A Va_P-Mg_Ga pair in zinc-blende GaP (F-43m, no. 216) (charge-state-specific ground-state geometry) was studied in DD-r²SCAN (remark: not checked against measurements), where its relaxation volume (charge -1, Fermi level at the valence band top) equals -11.7 Å³, its relaxation volume (charge -1, Fermi level at the conduction band bottom) equals -8.8 Å³, its slope of the formation energy with tensile biaxial strain in the (001) plane (charge -1, Fermi level at the valence band top, minimum over orientations) equals 40 meV/%, its slope of the formation energy with tensile biaxial strain in the (001) plane (charge -1, Fermi level at the valence band top, maximum over orientations) equals 148 meV/%, its slope of the formation energy with tensile strain under uniaxial stress along [110] (charge -1, Fermi level at the valence band top, minimum over orientations) equals -11 meV/% and its slope of the formation energy with tensile strain under uniaxial stress along [110] (charge -1, Fermi level at the valence band top, maximum over orientations) equals 94 meV/%.
A Nb_Sn-Ga_Sn pair in cassiterite (SnO2) (charge-state-specific ground-state geometry) was studied in HSEsol (remark: not checked against measurements), where its relaxation volume (charge +1, Fermi level at the valence band top) equals -5.3 Å³ and its relaxation volume (charge +1, Fermi level at the conduction band bottom) equals 3.3 Å³.
The Os_Zn defect in B4 ZnO (charge-state-specific ground-state geometry) was studied in DFT (r2SCAN) (remark: not checked against measurements), where its relaxation volume (charge +2, Fermi level at the valence band top) equals 11.9 Å³, its relaxation volume (charge +2, Fermi level at the conduction band bottom) equals 15.2 Å³, its slope of the formation energy with tensile biaxial strain in the (001) plane (charge +2, Fermi level at the valence band top) equals -176 meV/% and its slope of the formation energy with tensile strain under uniaxial stress along [100] (charge +2, Fermi level at the valence band top) equals -46 meV/%.
A Zn_Ga-Mn_Ga pair in wurtzite GaN (P6_3mc, no. 186) (charge-state-specific ground-state geometry) was studied in hybrid DFT (HSE06) (remark: not checked against measurements), where its relaxation volume (charge 0) equals 1.1 Å³, its slope of the formation energy with tensile biaxial strain in the (001) plane (charge 0) equals -60 meV/%, its slope of the formation energy with tensile strain under uniaxial stress along [100] (charge 0, minimum over orientations) equals -57 meV/% and its slope of the formation energy with tensile strain under uniaxial stress along [100] (charge 0, maximum over orientations) equals -2 meV/%.
A H_i-Si_Sb pair in zinc-blende GaSb (charge-state-specific ground-state geometry) was studied in DFT (r2SCAN) (remark: not checked against measurements), where its relaxation volume (charge 0) equals -2.7 Å³, its slope of the formation energy with tensile biaxial strain in the (001) plane (charge 0) equals 10 meV/%, its slope of the formation energy with tensile strain under uniaxial stress along [110] (charge 0, minimum over orientations) equals -4 meV/% and its slope of the formation energy with tensile strain under uniaxial stress along [110] (charge 0, maximum over orientations) equals 15 meV/%.
The Co_Y defect in bixbyite Y2O3 (charge-state-specific ground-state geometry) was studied in hybrid DFT (HSE06) (remark: not checked against measurements), where its relaxation volume (charge -2, Fermi level at the valence band top) equals 4.2 Å³ and its relaxation volume (charge -2, Fermi level at the conduction band bottom) equals -5.1 Å³.
Within hybrid DFT (HSE06), a Ge_Al-Ca_Al pair in wurtzite AlN (P6_3mc, no. 186) (charge-state-specific ground-state geometry) (remark: not checked against measurements) is found to have a relaxation volume (charge +1, Fermi level at the valence band top) of 12.5 Å³, a relaxation volume (charge +1, Fermi level at the conduction band bottom) of 19.5 Å³, a slope of the formation energy with tensile biaxial strain in the (001) plane (charge +1, Fermi level at the valence band top) of -173 meV/%, a slope of the formation energy with tensile strain under uniaxial stress along [100] (charge +1, Fermi level at the valence band top, minimum over orientations) of -72 meV/% and a slope of the formation energy with tensile strain under uniaxial stress along [100] (charge +1, Fermi level at the valence band top, maximum over orientations) of -55 meV/%.
A H_i-Va_Al pair in cubic AlAs (charge-state-specific ground-state geometry) was studied in DD-r²SCAN (remark: the spin is unsure; not checked against measurements), where its relaxation volume (charge 0) equals 0.0 Å³, its slope of the formation energy with tensile biaxial strain in the (001) plane (charge 0) equals 0 meV/%, its slope of the formation energy with tensile strain under uniaxial stress along [110] (charge 0, minimum over orientations) equals -13 meV/% and its slope of the formation energy with tensile strain under uniaxial stress along [110] (charge 0, maximum over orientations) equals 13 meV/%.